single niobium atom on the (0001) face of zirconium by transition-state theory on r2SCAN+rVV10 with PBEsol's prefactor (remark: this method missed its lab check on barriers; probably depends on the cell's size; the slab's magnetism may be an artefact; the prefactor is assumed, and may be tenfold off) -> single-path rate of place exchange between adatom and surface atom at 25 °C 0.0049 s⁻¹, single-path rate of place exchange between adatom and surface atom at 100 °C 3.8 s⁻¹, single-path rate of place exchange between adatom and surface atom at 250 °C 7500 s⁻¹, single-path rate of place exchange between adatom and surface atom at 400 °C 500000 s⁻¹
a single Hf adatom on W(100) by transition-state theory on PBEsol with r2SCAN+rVV10's prefactor (remark: the same calculation in r2SCAN+rVV10 missed its lab check on barriers; the prefactor is assumed, and may be tenfold off) -> single-path rate of place exchange between adatom and surface atom at 25 °C 2e-20 s⁻¹, single-path rate of place exchange between adatom and surface atom at 100 °C 5.6e-14 s⁻¹, single-path rate of place exchange between adatom and surface atom at 250 °C 1.2e-06 s⁻¹, single-path rate of place exchange between adatom and surface atom at 400 °C 0.014 s⁻¹